A C–Nb defect pair (C_O–Nb_Hf) in monoclinic hafnium dioxide [P2₁/c, #14] (charge state -1, at the O site coordinated by 4 Hf at 2.14–2.25 Å) was studied in r²SCAN (remark: such values missed their lab check, which had only other elements; the frozen core may make Hf's shifts 10 to 20% too large), where its initial-state chemical shift of the hafnium 4f binding energy for one atom 2.6 Å from the centre of the defect, referenced to the perfect lattice equals -0.59 eV, its initial-state chemical shift of the hafnium 4f binding energy for one atom 2.7 Å from the centre of the defect, referenced to the perfect lattice equals -0.55 eV and its initial-state chemical shift of the hafnium 4f binding energy for one atom 3.0 Å from the centre of the defect, referenced to the perfect lattice equals -0.46 eV.